Computed values

Compound	Symmetry	System	Functional	Remark	Result
WVS₄	P6̄m2, No. 187	Cl substituting for S (Cl_S) (next to 3 V), 1 of 16 replaced	PBE+D3(BJ)	-	length of lattice vector a 3.144 angstrom; c 11.90 angstrom; average bond length at the dopant site (3 nearest neighbors) 2.427 angstrom; relative change in volume per atom 0.091 %
NiCu₅	P4/mmm, No. 123	(110) facet, 5.3 Å slab	DFT (PBE)	doubtful	near-Fermi-level density of states (DOS, window half-width ≈ 0.2 eV) 0.565 states/eV per atom